Computed values

Compound; Space group; Method; Heat of formation [eV per atom]
LaZn₂SnAs; P4/nmm, tetragonal; PET-OMat-S (machine-learned potential); -0.48
LaBiAl₂O₆; P-3m1, trigonal; GGA-PBEsol; -2.54